Calculated properties

## NbZn2Si [P4/mmm]
r²SCAN results
resistivity times mean free path, ρλ (in the basal plane): 7.553 10⁻¹⁶ Ω m²
resistivity times mean free path, ρλ (along c): 12.16 10⁻¹⁶ Ω m²

## CoNi2InSb [No. 156]
GGA-PBEsol results
resistivity times mean free path, ρλ (in the basal plane): 7.414 10⁻¹⁶ Ω m²
resistivity times mean free path, ρλ (along c): 25.80 10⁻¹⁶ Ω m²
Poisson's ratio (Hill average): 0.330
longitudinal speed of sound in a polycrystal: 4.936 km/s
transverse speed of sound in a polycrystal: 2.487 km/s
elastic Debye temperature: 336.1 K

## PdAuCu [No. 107]
r²SCAN results
resistivity times mean free path, ρλ (in the basal plane): 10.14 10⁻¹⁶ Ω m²
resistivity times mean free path, ρλ (along c): 11.15 10⁻¹⁶ Ω m²

## Hf2PdIn [P4/mmm], on the lattice of Hf2CuIn
GGA-PBEsol results
resistivity times mean free path, ρλ (in the basal plane): 10.98 10⁻¹⁶ Ω m²
resistivity times mean free path, ρλ (along c): 13.46 10⁻¹⁶ Ω m²

## AuCd [No. 123]
r²SCAN results
resistivity times mean free path, ρλ (in the basal plane): 9.286 10⁻¹⁶ Ω m²
resistivity times mean free path, ρλ (along c): 9.243 10⁻¹⁶ Ω m²

## SrMoIr [No. 129]
GGA-PBEsol results
resistivity times mean free path, ρλ (in the basal plane): 9.914 10⁻¹⁶ Ω m²
resistivity times mean free path, ρλ (along c): 69.65 10⁻¹⁶ Ω m²
Poisson's ratio (Hill average): 0.317
longitudinal speed of sound in a polycrystal: 3.709 km/s
transverse speed of sound in a polycrystal: 1.918 km/s
elastic Debye temperature: 222.8 K

## Ru2Cu [No. 139], on the lattice of Ru2Pt
r²SCAN results
resistivity times mean free path, ρλ (in the basal plane): 5.036 10⁻¹⁶ Ω m²
resistivity times mean free path, ρλ (along c): 10.15 10⁻¹⁶ Ω m²

## Zr2O [No. 164]
GGA-PBEsol results
resistivity times mean free path, ρλ (in the basal plane): 24.91 10⁻¹⁶ Ω m²
resistivity times mean free path, ρλ (along c): 11.47 10⁻¹⁶ Ω m²

## SrRuRhAs2 [No. 119]
GGA-PBEsol results
resistivity times mean free path, ρλ (in the basal plane): 19.24 10⁻¹⁶ Ω m²
resistivity times mean free path, ρλ (along c): 19.90 10⁻¹⁶ Ω m²
Poisson's ratio (Hill average): 0.296
longitudinal speed of sound in a polycrystal: 4.350 km/s
transverse speed of sound in a polycrystal: 2.341 km/s
elastic Debye temperature: 289.8 K

## RuCu5 [R32]
GGA-PBEsol results
resistivity times mean free path, ρλ (in the basal plane): 11.89 10⁻¹⁶ Ω m²
resistivity times mean free path, ρλ (along c): 18.11 10⁻¹⁶ Ω m²
Poisson's ratio (Hill average): 0.361
longitudinal speed of sound in a polycrystal: 5.221 km/s
transverse speed of sound in a polycrystal: 2.436 km/s
elastic Debye temperature: 358.6 K

## LaCu3 [No. 166], on the lattice of SrCu3
r²SCAN results
resistivity times mean free path, ρλ (in the basal plane): 10.34 10⁻¹⁶ Ω m²
resistivity times mean free path, ρλ (along c): 15.46 10⁻¹⁶ Ω m²

## white tin (Sn)
LDA results
resistivity times mean free path, ρλ (in the basal plane): 7.889 10⁻¹⁶ Ω m²
resistivity times mean free path, ρλ (along c): 9.080 10⁻¹⁶ Ω m²

## LiCuH [P4/mmm]
optB88-vdW results
resistivity times mean free path, ρλ (in the basal plane): 8.386 10⁻¹⁶ Ω m²
resistivity times mean free path, ρλ (along c): 11.62 10⁻¹⁶ Ω m²

## NiAu2Zn [No. 119]
BEEF-vdW results
resistivity times mean free path, ρλ (in the basal plane): 14.22 10⁻¹⁶ Ω m²
resistivity times mean free path, ρλ (along c): 7.459 10⁻¹⁶ Ω m²

## RuPdGe2 [No. 123]
r²SCAN results
resistivity times mean free path, ρλ (in the basal plane): 12.14 10⁻¹⁶ Ω m²
resistivity times mean free path, ρλ (along c): 10.94 10⁻¹⁶ Ω m²

## RuRh2Pd [No. 123]
r²SCAN results
resistivity times mean free path, ρλ (in the basal plane): 4.279 10⁻¹⁶ Ω m²
resistivity times mean free path, ρλ (along c): 7.239 10⁻¹⁶ Ω m²